Simulation summary

Within r2SCAN+rVV10, a (1-11)-oriented surface of švenekite (CaH4As2O8) is found to have an E_surf of 0.5 J m-2.
Within r²SCAN, the (001) surface of Ta4BeB3 (Pmm2) is found to have an E_surf of 3.3 J m-2.
LiCdSb(21-30) (P63mc) was studied in r²SCAN, where its E_surf equals 0.4 J m-2.
Within r2SCAN+rVV10, P4O7Se(010) (P21/c) is found to have an E_surf of 0.1 J m-2.
Within r²SCAN, Fe13Ge2(100) (P-1) is found to have an E_surf of 2.1 J m-2.
ScNi3Si2(100) (C2/m) was studied in r²SCAN, where its E_surf equals 2.0 J m-2.
Within r²SCAN, the (001) surface of La8Ge5Te (I-4) is found to have an E_surf of 0.9 J m-2.
Within r²SCAN, Mg2CdTe3(13-3) (Cc) is found to have an E_surf of 0.3 J m-2.
Within r²SCAN, Ti2Sn3O10(010) (P21) is found to have an E_surf of 1.3 J m-2.
The (110) surface of RhCu8 (I4/mmm) was studied in GGA-PBEsol, where its E_surf equals 1.9 J m-2.
Cs2Li2GeO4(010) (P-1) was studied in r²SCAN, where its E_surf equals 0.4 J m-2.
Within r2SCAN+U, GdBi3Fe4O12(101) (Pm) (remark: may be polar) is found to have an E_surf of 1.0 J m-2.